First-principles data

Mg3Y2Au4 (space group P-3m1), (10-10) surface, 16.4 Å film by MS0 (remark: doubtful: the cells may differ in a second way, such as a distortion that only some of them made, so their differences needn't come from the stated change) → work function 3.45 eV
CoPRh (space group P4/nmm), (100)-oriented surface, d_slab = 8.8 Å by DFT (r2SCAN) → work function 4.94 eV
Al₄IrNiRu₄ (space group P4mm), (110)-oriented surface, d_slab = 8.3 Å by DFT (PBEsol) → work function 4.96 eV
Ni₃Pt₄Ta₂, slab cut parallel to the (001) plane, approximately 8 Å thick, indexed in the unit cell of the ordered structure by hybrid DFT (HSE06) → work function 4.80 eV
Zr5Mo (space group P4/mmm), (101) surface, 6.4 Å film by hybrid DFT (HSE06) → work function 3.40 eV
Pd2AuCu3 (space group P4/mmm), (110) surface, 4.3 Å film by HSE12s → work function 4.94 eV
B₃Ir (space group P-6m2), (11-20)-oriented surface, d_slab = 8.7 Å by r²SCAN+D3(BJ)+SOC → work function 5.53 eV
B₃Nb₂ (space group Cmcm), (001)-oriented surface, d_slab = 4.7 Å by vdW-DF-C09 → work function 4.35 eV
AlIrLu (space group P-62m), (10-10)-oriented surface, d_slab = 17.9 Å by r²SCAN+SOC → work function 3.32 eV
Ga₅HfMg₂ (space group I4/mmm), (100)-oriented surface, d_slab = 10.0 Å by r²SCAN+SOC → work function 3.95 eV
MoPt₅ (space group P-62m), (10-10)-oriented surface, d_slab = 12.4 Å by r²SCAN+SOC → work function 5.30 eV
Mo₅NbTa₂ (space group I4/mmm), (100)-oriented surface, d_slab = 9.0 Å by hybrid DFT (HSE06) → work function 4.56 eV
IrYZn (space group Cmcm), (100)-oriented surface, d_slab = 8.3 Å by DFT (PBEsol) → work function 3.51 eV
BHf₃Se₃ (space group P2₁/m), (010)-oriented surface, d_slab = 5.3 Å by DFT (r2SCAN) → work function 4.28 eV
GaInTi₄ (space group C2/m), (110)-oriented surface, d_slab = 11.4 Å by DFT (PBEsol) → work function 3.33 eV
YRuCo2Ga4 (space group R-3m), (10-10) surface, 3.5 Å film by DFT (PBEsol) → work function 4.09 eV
AuPt (space group Cmmm), (100)-oriented surface, d_slab = 5.6 Å by hybrid DFT (HSE06) → work function 5.10 eV
B₄Y (space group P4/mbm), (101)-oriented surface, d_slab = 5.2 Å by hybrid DFT (HSE06) → work function 3.98 eV; vs lab value: B4Y (phase not stated): work function = 3.45 eV (1890 K, effective work function, approximate, thermionic emission)
Al₂CoTa (space group P4/mmm), (110)-oriented surface, d_slab = 10.0 Å by DFT-LDA → work function 4.44 eV
Sc3Co2Si4 (space group C2/m), (010) surface, 7.8 Å film by DFT-LDA → work function 4.14 eV
Ni₂Si (space group P-62m), (10-10)-oriented surface, d_slab = 22.1 Å by hybrid DFT (HSE06) → work function 4.94 eV; vs lab value: Ni2Si (Pnma): work function = 4.9 eV
As₂LaZn, slab cut parallel to the (100) plane, ~8 Å thick, indexed on the ordered crystal's axes, outermost Zn replaced by Ag by hybrid DFT (HSE06) (remark: doubtful: this k-mesh is coarse for a metal) → work function 3.50 eV
RhCo (space group P-3m1), (11-20) surface, 7.8 Å film by DFT (r2SCAN) → work function 4.45 eV
In₂IrZn (space group P6₃/mmc), (11-20)-oriented surface, d_slab = 11.1 Å by optB88-vdW → work function 4.27 eV
Ga₅La₄Y (space group P4/mmm), (101)-oriented surface, d_slab = 3.6 Å by DFT (r2SCAN) → work function 3.05 eV
MnFe6Al5, (010) film, about 12 Å thick ({110} on the underlying cubic axes) by mBEEF (remark: doubtful) → work function 4.77 eV
LaRuSn (space group C2/m), (001)-oriented surface, d_slab = 14.9 Å by DFT (PBEsol) → work function 2.91 eV
Au₃InSn₃ (space group R-3), (0001)-oriented surface, d_slab = 11.9 Å by r²SCAN+SOC → work function 4.41 eV
Sr3InO (space group P63/mmc), (10-10) surface, 12.6 Å film by DFT (r2SCAN) → work function 3.25 eV
Heusler Ni2MnSn (space group Fm-3m), (110) surface, 8.4 Å film by DFT (r2SCAN) → work function 4.45 eV
CoFeMnNi (space group P3m1), (11-20)-oriented surface, d_slab = 4.9 Å by DFT (r2SCAN) (remark: doubtful) → work function 4.01 eV
Cr₃Pd₇ (space group C2/m), (010)-oriented surface, d_slab = 7.7 Å by DFT (PBEsol) (remark: not the ground state) → work function 4.72 eV